Simulation summary

graphite (carbon) [P6_3/mmc], (0001) in-plane biaxial strain of +2% | GFN1-xTB (tight binding) (remark: doubtful: differences from other cells or methods may come from unequal k-meshes, smearings or other settings; without LO-TO splitting) | ω_max(Γ): 1303 1/cm; vs experimental value: unstrained C (graphite, P63/mmc): highest zone-centre phonon 1588 cm⁻¹ (E2u intralayer mode, IR active, infrared reflectance)